First-principles data

| crystal | symmetry | case | theory | remark | migration barrier for diffusion in three dimensions (without zero-point energy) [eV] | migration barrier for diffusion in three dimensions (with zero-point energy from r2SCAN) [eV] |
|---|---|---|---|---|---|---|
| Mo2C (dimolybdenum carbide) | Pbcn | migration of the Cl interstitial | PBEsol on rescaled r2SCAN geometries | not checked against measurements; the lowest interstitial has a host atom off its site, which may take a high barrier to reach; in the undisturbed crystal it would dissolve less, bind to vacancies more strongly and perhaps move faster; the small cell strains the saddle, raising its energy; reaching this path from the most stable site may cost more | 2.58 | 2.58 |
| Ti2AlC | P63/mmc | migration of the He interstitial | PBEsol on rescaled r2SCAN geometries | not checked against measurements | 3.77 | 3.83 |
| Ni3Si | Pm-3m | Ar migration by the interstitial mechanism, at rest Ar takes a site of Si and pushes that atom out | r2SCAN+rVV10 on rescaled r2SCAN geometries | not checked against measurements; the lowest interstitial has a host atom off its site, which may take a high barrier to reach; in the undisturbed crystal it would dissolve less, bind to vacancies more strongly and perhaps move faster; the small cell strains the interstitial, raising its energy; the small cell strains the saddle, raising its energy; reaching this path from the most stable site may cost more | 0.72 | 0.71 |